First-principles data

a free-standing (001) film of 6 cation layers cut from polar orthorhombic (Pca21) Hf0.5Zr0.5O2, polar axis c, Hf and Zr in alternate planes, with 2 HCl taken up on each face per 26 Å² cell, faces named by its polarization as cut by PBEsol on r2SCAN+rVV10 geometries (remark: not checked against measurements; the film left that phase as it relaxed, and what it became depends on the search; sensitive to the arrangement of H) -> vacuum level of the positively polarized surface relative to the negatively polarized surface 0.00 eV
a free-standing (101) film of 6 cation layers cut from polar orthorhombic (Pmn21) HfO2, indexed on a 3.4 × 5.1 × 3.8 Å cell, with 1 × (F⁻ added on the positive face and O replaced by F on the negative face) per 26 Å² cell by LDA on r2SCAN+rVV10 geometries (remark: not checked against measurements; it may have no barrier to the lower form; only metastable) -> vacuum level of the positively polarized surface relative to the negatively polarized surface -0.02 eV
a free-standing (001) film of 6 cation layers cut from polar orthorhombic (Pca21) ZrO2, polar axis c, at +3% biaxial strain, with 1 × (OH⁻ added on the positive face and H⁺ added on the negative face) per 28 Å² cell by r2SCAN on r2SCAN+rVV10 geometries (remark: not checked against measurements; sensitive to the arrangement of H) -> vacuum level of the positively polarized surface relative to the negatively polarized surface 0.49 eV